First-principles data

Calculations on an In atom occupying a Hf lattice site next to H at an interstitial site (In_Hf–H_i) in m-hafnium(IV) oxide (total spin moment of 0 μB in the 0 charge state and 1 μB in the -1 charge state) with HISS (remark: one charge is never the lowest (negative U); this method missed its lab check) yield a transition level above valence band (0/-1) of 6.37 eV and a transition level below conduction band (0/-1) of 0.20 eV.
Calculations on interstitial Fe in α-Al2O3 in R-3c (net spin 2 μB at charge +2 and 3 μB at charge +1, in a metastable form at charge +2) with HISS (remark: a lower electronic state was found; this method missed its lab check) yield a transition level above valence band (+2/+1) of 4.77 eV and a transition level below conduction band (+2/+1) of 4.68 eV.
Calculations on a Mg atom occupying a Si lattice site next to a Sc atom occupying a Si lattice site (Mg_Si–Sc_Si) in 4H-carborundum in P63mc, no. 186 (lowest-energy configuration for each charge state) with HSE06 (remark: the spin is unsure; not checked against measurements) yield a transition level above valence band (0/-1) of 0.68 eV, a pressure coefficient of the transition level's height above the valence band (0/-1) of -1 meV/GPa and a pressure coefficient of the transition level's depth below the conduction band (0/-1) of 4 meV/GPa.
Calculations on a Re atom occupying a Zr lattice site (Re_Zr) in hafnium zirconate in P-1, no. 2 (alloy with ordered site occupancies) with HSE06 (remark: spin-orbit coupling matters here, and is left out; less sure for a partly filled d or f shell; the host's gap may be too narrow) yield a transition level above valence band (-2/-4) of 4.91 eV and a transition level below conduction band (-2/-4) of 0.54 eV.